DFT results

Crystal; Symmetry; Functional; Energy of mixing ΔE_mix (reference states: Pt4Zn3Al and Pt4Cd3Al, both in space group I4/mmm) [meV/atom]
orthorhombic Al1 Cd2 Pt4 Zn1; Fmm2; SevenNet-0 (machine-learned potential); 40.43